DFT results

[PET-OMAD-S (machine-learned potential)] B₄NP₂As (Pmm2, No. 25): shear modulus (Hill average) = 120.2 GPa, Young's modulus (Hill average) = 293.9 GPa, Poisson's ratio (Hill average) = 0.223, Vickers hardness (empirical estimate) = 18.14 GPa, longitudinal speed of sound in a polycrystal = 9.391 km/s, transverse speed of sound in a polycrystal = 5.607 km/s